the reaction CH2C* → CHC* + H* on Mo/Si-terminated tetragonal MoSi2(110) by RPBE//rev-vdW-DF2 (remark: not checked against measurements) => reaction energy for separately adsorbed reactants and products 1.03 eV
Al(CH3)3* dissociation to Al(CH3)2* and CH3* on Al–Rh-terminated RhAl(110) with an adlayer of 15.8 Al atoms nm⁻², 1.01 nm² cell by RPBE//rev-vdW-DF2 (remark: this method puts whole depositions too far uphill; the surface itself rearranges) => reaction energy for separately adsorbed reactants and products -0.31 eV